Simulation summary

Task: estimate the SG4 result for Ta2Co (I4/mcm).
Answer: density of states within about 0.2 eV of the Fermi energy 0.854 states/eV per atom

Task: estimate the vdW-DF-cx result for Al-site Pb (PbAl) (site 2 of 2) in defect chalcopyrite zinc aluminum telluride (1 in 10).
Answer: net spin magnetic moment per cell 0.968 μB and maximum spin magnetic moment on a single atom 0.163 μB